Crystal, Case, Method, Position of the slab's highest filled level on the vacuum scale following the reaction and release of any volatile product [eV], Vacuum-referenced LUMO level of the slab after the step and desorption of any gaseous product [eV], Change in outward dipole moment per cell from the pre-reaction to the post-reaction surface (any gaseous product removed) [e Å]
α-cristobalite SiO2(101) with a single-silanol surface concentration of 4.9 × 10¹⁴ cm⁻², "reaction O-H* + Ti(OMe)4 → O-Ti(OMe)3* + MeOH (first ligand exchange), A_cell = 1.63 nm²", r²SCAN+rVV10, -6.86, -2.33, 0.31